Simulation summary

| formula | symmetry | method | single-crystal elastic constant C45 [GPa] | single-crystal elastic constant C46 [GPa] | single-crystal elastic constant C56 [GPa] |
|---|---|---|---|---|---|
| ZrBr2 | P-1 | r2SCAN+rVV10 | 1.8 | -0.6 | -1.2 |